1. Ag$_{3}$In$_{3}$Y$_{2}$ [P-6m2, #187]: PBEsol mass density 7.367 g/cc, average nearest-neighbor distance 2.877 Å, lattice constant a 4.990 Å, unit cell dimension c 8.844 Å, average distance from the Ag site to the atoms in its nearest-neighbour shell 3.155 Å
2. BiO$_{3}$Sc [Pm-3m, #221]: PBEsol mass density 7.723 g/cc, average nearest-neighbor distance 2.176 Å, lattice constant a 4.019 Å, minimum Bi–neighbor distance d$_{min}$ 2.842 Å
3. Cd$_{2}$SeTe$_{4}$Zn$_{3}$ [R3m, #160]: PBEsol theoretical lowest direct bandgap 0.519 eV
4. Al$_{3}$Ru$_{2}$Ti$_{3}$ [Pmm2, #25], +1.6% uniaxial deformation along [100]: PBE lattice constant a 3.227 Å, b-axis length 4.324 Å, unit cell dimension c 8.666 Å, mass density 5.859 g/cc, average nearest-neighbor distance 2.629 Å, shortest bond length from Al to its first coordination sphere 2.553 Å
5. HfZrSe4, sheet, -1.2% uniaxial strain in its plane, at right angles to a shortest lattice vector: GLLB-SC electron band mass 0.32 mₑ
6. normal spinel Mg$_{2}$O$_{4}$Ti: PBEsol lowest q = 0 optical phonon frequency ν$_{opt}$ (minus sign if imaginary) 197.0 1/cm, mean high-frequency relative permittivity 3.777, zero-frequency electronic refractive index (directional average) 1.943, double refraction (n$_{e}$ − n$_{o}$) 0.000; vs lab value: refractive index 1.959 (cubic, at 589 nm)
7. PdS$_{2}$Se$_{2}$W [Cm, #8]: rVV10 ⟨d⟩ from the Pd site to its 6 NNs 2.576 Å
8. C$_{2}$PbSi [P-3m1, #164]: rev-vdW-DF2 mass density 7.413 g/cc, average nearest-neighbor distance 2.001 Å, lattice constant a 3.351 Å, unit cell dimension c 11.94 Å, ⟨d⟩ from the Pb site to its 3 NNs 2.268 Å
9. monoclinic Cd2Ge2SSeTe2 [Pm, monoclinic]: rev-vdW-DF2 E$_{f}$ -0.27 eV atom⁻¹
10. Ga3N2P [Amm2]: r2SCAN+rVV10 theoretical band gap 0.00 eV
11. CGeSi$_{2}$ [P3m1, #156], -0.8% (11-20) biaxial strain: PET-OMat-S (machine-learned potential) ΔE vs. the undeformed cell 1.336 meV/atom, average in-plane stress (σ$_{xx}$ + σ$_{yy}$)/2 (tensile > 0) -1.768 GPa
12. NiAs-type TiAs [P63/mmc], -0.8% biaxial strain in the (0001) plane: LDA electronic DOS in a window of about ±0.2 eV centered on the Fermi energy 0.804 states/eV per atom, average v$_{F}$ 3.022 10⁵ m/s, ΔE vs. the undeformed cell 1.139 meV/atom, average in-plane stress (σ$_{xx}$ + σ$_{yy}$)/2 (tensile > 0) -1.025 GPa
13. spinel In$_{2}$O$_{4}$Zn [Fd-3m, #227], +1% uniaxial deformation along [111]: PBE (remark: doubtful) m$_{h}$* (harmonic average over directions) 1.625 mₑ
14. B$_{6}$Ba [Pm-3m, #221], +3% (111) biaxial strain, out-of-plane dimension fixed: AM05 theoretical band gap 0.00 eV
15. Cu$_{6}$TaW [P4/mmm, #123]: r²SCAN mass density 11.64 g/cc, average nearest-neighbor distance 2.580 Å, lattice constant a 4.516 Å, unit cell dimension c 5.222 Å, ⟨d⟩ from the Cu site to its 12 NNs 2.706 Å
16. CoIrRu [P3m1, #156]: PBEsol (remark: not the ground state) mean atomic volume 12.7 Å³ per atom
17. NbSF2 [P4/mmm], -1.5% biaxial strain in the (001) plane: PBE electronic DOS in a window of about ±0.2 eV centered on the Fermi energy 0.434 states/eV per atom, average v$_{F}$ 5.229 10⁵ m/s
18. GeO$_{4}$Sn [Cmmm, #65], +1.5% uniaxial deformation along [100]: HSE06@PBE theoretical band gap 2.65 eV
19. OSnTi$_{2}$ [Cmmm, #65]: PBE mean atomic volume 16.2 Å³ per atom
20. HfNi$_{2}$Sn$_{2}$Zr [R3m, #160], +1.5% (11-20) biaxial strain: MACE-MPA-0 (machine-learned potential) mean atomic volume 19.5 Å³ per atom
21. C11b Cr2Al [I4/mmm]: PBEsol E$_{f}$ -0.12 eV atom⁻¹; vs lab value: formation enthalpy -32.7 kJ/mol (C11)
22. BaO$_{9}$Sr$_{2}$Ti$_{3}$ [P-3m1, #164]: rigid-ion Morse (force field) (remark: without LO-TO splitting) highest Γ-point phonon frequency 788 1/cm
23. C$_{3}$Ga$_{2}$Gd$_{2}$Rh$_{15}$ [R-3m, #166]: PBE+U lattice constant a 9.177 Å, unit cell dimension c 13.60 Å
24. Ti2Te3S, sheet: WC work function φ 5.08 eV